Calculated properties

Crystal	Space group	Theory	Result
GdPd	Cmcm	r²SCAN	mean Bader charge on gadolinium atoms 1.48 e; mean Bader charge on palladium atoms -1.48 e
CoPd	R3̄m	r²SCAN	mean Bader charge on cobalt atoms 0.30 e; mean Bader charge on palladium atoms -0.30 e
Ag₂FeLa₅	Pbam	r²SCAN	mean Bader charge on lanthanum atoms 0.94 e; mean Bader charge on iron atoms -1.68 e; mean Bader charge on silver atoms -1.52 e
AlNTi₃	C2/m	r²SCAN	mean Bader charge on titanium atoms 1.01 e; mean Bader charge on aluminum atoms -1.06 e; mean Bader charge on nitrogen atoms -1.99 e